r2SCAN run on NiRuSi4 (space group P4/mmm) (remark: doubtful: it includes the strain energy of another functional's geometry) finished: E_mix (ref. NiSi2 and RuSi2, both Fm-3m) = -62.91 meV per atom